DFT results

PET-MAD-S 1.6 (machine-learned potential) gives Ta₃W₂C₅ (Immm) a V/N of 10.8 A^3/atom.
r2SCAN+rVV10 predicts that a neutral O interstitial in ZnGeN2 (R3m) (under -0.8% of biaxial strain in the (0001) plane (on the ordered crystal's own axes), 28-atom cell, from the pure elements) (remark: doubtful: it includes the strain energy of another functional's geometry) has a formation energy E_f of 1.08 eV.
SevenNet-0 (machine-learned potential) predicts that Co₂NiSi₆ (P3̄m1) has a formation energy of -0.45 eV per atom.
GGA-PBE gives SnSiO₄ (010) (Cmmm) (6.4 Å thin film) an E_vac − E_VBM of 7.47 eV.
revPBE gives a neutral interstitial H atom in VMoN₂ (P3̄m1) (supercell of 36 atoms) a density of states within about 0.4 eV of the Fermi energy of 0.456 states/eV per atom.
GGA-PBEsol predicts that α-cristobalite silicon(IV) oxide (001) (P4₁2₁2) (5.3 Å thin film) has an electron affinity of 4.27 eV. In experiments on SiO2 (amorphous), the electron affinity is 0.9 eV (300 K, approximate).
GGA-PBE gives Cs₂CoNiCl₆ (P3̄m1) a formation energy of -1.25 eV per atom.
WC gives c-boron nitride (110) (7.6 Å thin film) an E_vac − E_VBM of 6.48 eV.
r2SCAN+D3(BJ) predicts that an ultrathin sheet of Hf₂TiS₆ (C2/m) (1L) has a hole effective mass (harmonic mean over directions) of 0.239 m_e.
GGA-PBE predicts that hcp hafnium metal (101̄0) (13.7 Å thin film) has a work function of 3.99 eV. Experiment gives Hf (P63/mmc) a work function of 3.62 eV.
GGA-PBEsol gives Sn substituting for Zr in ZrHg3 (Pm-3m) (1 in 8) a density of states within about 0.4 eV of the Fermi energy of 0.643 states/eV per atom.
r2SCAN+D3(BJ) gives a sheet of MoSSe (Pnma) (3 layers) an E_vac − E_VBM of 5.34 eV.
DFT-LDA predicts that an ultrathin sheet of 1T-SnSSe (2-layer stack) (remark: doubtful) has an electron affinity of 5.28 eV.
rev-vdW-DF2 gives a neutral interstitial B atom in chromium diselenide (P6₃/mmc) (24-atom simulation cell, +1% equibiaxial strain parallel to (0001)) a maximum host-atom displacement Δr_max of 0.293 angstrom.
GGA-PBEsol predicts that Ga₄CO₄ (Cmc2₁) (remark: doubtful) has a hole effective mass (harmonic mean over directions) of 0.773 m_e.
GGA-PBE predicts that a neutral Ga-site vacancy in spinel cadmium gallium oxide (supercell size: 28 atoms, reference: pure elements) (remark: doubtful: it includes the strain energy of another functional's geometry) has a formation energy E_f of 8.83 eV.
r²SCAN gives a neutral B-site vacancy (site 1 of 4) in CoNi₂B₃ (Amm2) (supercell of 36 atoms) a density of states within about 0.4 eV of the Fermi energy of 0.418 states/eV per atom.
GGA-PBE predicts that CdZnTe₂ (112̄0) (P3m1) (8.8 Å thin film) has an electron affinity of 3.59 eV.
PET-OMat-S (machine-learned potential) predicts that Te incorporated on the Br sublattice in CuBrI (P4̄m2) (1 out of 8) (remark: doubtful: it includes the strain energy of another functional's geometry) has an energy of substitution of 1.00 eV.
GGA-PBEsol gives SrCaO₂ (112̄0) (P6̄m2) (5.1 Å thin film) an electron affinity of 1.56 eV.
r²SCAN predicts that a neutral O self-interstitial in β′-molybdic anhydride (supercell of 32 atoms) has a maximum host-atom displacement Δr_max of 0.800 angstrom.
r2SCAN+D4 predicts that a sheet of Sb2SSeTe (R3m) (2 layers) (remark: doubtful) has an electron affinity of 5.47 eV.
PET-OMat-S (machine-learned potential) gives dihafnium sulfide (P6₃/mmc) a formation energy of -1.04 eV per atom.
PBE0@PBE predicts that BiSb₃Se₂Te₄ (Cm) has a computed width of the largest electronic gap close to EF of 0.443 eV and a computed electronic gap between occupied and empty levels of 0.443 eV.
PBE+D3(BJ) predicts that W3MoSe8 (Pm) has a Se–neighbour distance averaged over the 3 closest atoms of 2.567 angstrom.
WC gives the (100) surface of CoCuGe2 (Pmn21) (8.7 Å film) (remark: doubtful: it includes the strain energy of another functional's geometry) a surface energy of 1.56 J m-2.
vdW-DF-cx predicts that an ultrathin sheet of Ge₂BiSb₃Te₈ (Pm) (1L) (remark: doubtful: it includes the strain energy of another functional's geometry) has a formation energy of -0.08 eV per atom.
GGA-PBE predicts that a (110) film of BP (about 10 Å thick, with Sb for the outermost P) has a work function of 3.89 eV.
PET-MAD-S 1.6 (machine-learned potential) gives Sb incorporated on the Te sublattice in SnGeSeTe (R3m) (1 out of 7) an energy of substitution of 0.57 eV.
HSE predicts that InGaPSb (P3m1) has a computed band gap of 0.66 eV.
MACE-MPA-0 (machine-learned potential) gives AlAg (P4/mmm) a bulk elastic modulus of 77 GPa.
HSE gives an ultrathin sheet of Si₅C₃ a computed band gap of 1.99 eV.